{"compound": "Nb3Rh", "space_group": "Pm-3n", "system": "Ti substituting for Nb, 1 in 24", "method": "DFT-LDA", "near-Fermi-level density of states (DOS, window half-width ≈ 0.4 eV) [states/eV per atom]": 0.910}
{"compound": "tetragonal ZrCoCu2 (100)", "space_group": "I4/mmm, No. 139", "system": "5.4-Å-thick slab", "method": "r2SCAN meta-GGA", "magnetic moment per atom [Bohr magnetons per atom]": 0.2}
{"compound": "MgYNi2Ga2", "space_group": "P-3m1", "system": "(11-20) surface, 8.3 Å film", "method": "GGA-PBEsol", "near-Fermi-level density of states (DOS, window half-width ≈ 0.2 eV) [states/eV per atom]": 0.605}
{"compound": "BaZrN2", "space_group": "P4/nmm", "system": "(100) surface, 6.2 Å film", "method": "HSE06 hybrid DFT", "mean NN distance [Å]": 2.181, "film thickness measured between the outermost atomic centers [Å]": 4.079, "minimum distance between any two atoms [Å]": 1.940}
{"compound": "rhombohedral La4O", "space_group": "R-3m, No. 166", "system": "substitutional lutetium on the lanthanum site (12-fold site), substitution level 1/28", "method": "GGA-PBEsol", "unit cell dimension a [Å]": 7.195, "unit-cell parameter c [Å]": 8.841, "mean distance between the dopant and its 12 nearest neighbours [Å]": 3.591, "relative change in volume per atom [%]": -0.228}
{"compound": "orthorhombic MgRhSi2 (010)", "space_group": "Cmcm, No. 63", "system": "4.5-Å-thick slab", "method": "HSE12s", "near-Fermi-level density of states (DOS, window half-width ≈ 0.2 eV) [states/eV per atom]": 0.644}
{"compound": "tetragonal TaV2W3", "space_group": "P4/mmm, No. 123", "system": "substitutional molybdenum on the tungsten site (next to 8 V and 6 W), substitution level 1/12", "method": "AM05", "remark": "doubtful: it includes the strain energy of another functional's geometry", "substitution energy E_sub [eV]": -0.1}
{"compound": "monoclinic Zr2Ta2WC5", "space_group": "C2/m, No. 12", "system": "neutral interstitial hydrogen, pure-element reservoirs, 30-atom supercell", "method": "r2SCAN+rVV10+SOC", "remark": "doubtful: it includes the strain energy of another functional's geometry", "ΔE_f [eV]": 1.5}